Simulation summary

## Rb2CoPdCl6 (#123)
r2SCAN+U+rVV10 results
energy of formation: -1.43 eV per atom

## Cs3MnF7 (#127)
r2SCAN+U results
energy of formation: -2.94 eV per atom

## TlGaTe2 (I4/mcm)
DFT (r2SCAN) results
energy of formation: -0.46 eV per atom

## Na2Li3Mn3O8 (P2/m)
r2SCAN+U results
energy of formation: -2.02 eV per atom

## Ba2Mn2NiSb4 (#99)
DFT (r2SCAN) results
energy of formation: -0.71 eV per atom

## CaLa2MgAl2 (#38)
DFT (r2SCAN) results
energy of formation: -0.28 eV per atom

## ThIrSb (#216)
DFT (r2SCAN) results
energy of formation: -1.05 eV per atom

## LuNi3Sn2 (P-62m)
DFT (r2SCAN) results
energy of formation: -0.39 eV per atom

## Ba3Er4O9 (#146)
DFT (PBEsol) results
energy of formation: -3.32 eV per atom

## TiTaH (P2)
DFT (r2SCAN) results
energy of formation: -0.18 eV per atom

## KTa(PO4)2 (R-3)
DFT (r2SCAN) results
energy of formation: -2.66 eV per atom

## RbTlBr3 (#12)
DFT (r2SCAN) results
energy of formation: -1.18 eV per atom

## YbCoGa5 (#123)
DFT (r2SCAN) results
energy of formation: -0.42 eV per atom

## ordered PdBr0.5Cl1.5 (#2)
r2SCAN+rVV10 results
energy of formation: -0.59 eV per atom

## Li2BaHfSi2O8 (P-3)
hybrid DFT (HSE06) results
energy of formation: -3.01 eV per atom

## Cs3ZnICl4 (I4/mcm)
r2SCAN+rVV10 results
energy of formation: -1.96 eV per atom